crystal; symmetry; theory; remark; alloy formation enthalpy from the P4/mmm parent compounds Zr3Fe2Cu and Ti3Fe2Cu [meV per atom]
CuFe2Ti2Zr; I4mm; MS2; doubtful: it includes the strain energy of another functional's geometry; 34.61